With r²SCAN+rVV10, we obtain for wurtzite GaN with 25% La on the cation sublattice (0 GPa, one Ga36La12N48 quasirandom supercell, lowest of the unconstrained ferroelectric switching paths found, 48 formula units) (remark: not checked against measurements) a polarization reversal barrier of 55.8 meV per formula unit. Calculations on polar orthorhombic (Pca21) Hf0.5Zr0.5O2 with La on 6.25% of the cation sites and compensating vacancies on 1.56% of the O sites ((111) film at -3% biaxial strain, one quasi-random Hf15Zr15La2O63 cell, uniform polarization reversal with the polar and spacer layers swapping roles) with HSE06 on r²SCAN+rVV10 geometries (remark: not checked against measurements) yield a polarization reversal barrier of 34.7 meV per formula unit. With r²SCAN+rVV10, we obtain for Si-doped polar orthorhombic (Pca2_1) ZrO2 with Si on 6.25% of cation sites, the dopants filling adjacent cation planes normal to the polar phase's c axis in turn (unstressed, Zr30Si2O64 simulation cell, uniform polarization switching through a tetragonal intermediate structure) (remark: not checked against measurements; the path passes a structure below both polar states) a polarization reversal barrier of 3.1 meV per formula unit. With DFT-r2SCAN, we obtain for wurtzite AlN with Mg on 25% of the cation sites and Ta on 12.5% of the cation sites (stress-free, one quasi-random Al30Mg12Ta6N48 cell, uniform polarization reversal through the layered hexagonal structure) (remark: not checked against measurements) a polarization reversal barrier of 78.5 meV per formula unit, a ΔE(reversed − initial), same dopant site occupancy of -0.4 meV per formula unit and a c-axis spontaneous polarization, half the polarization change on switching of 122.4 μC cm⁻².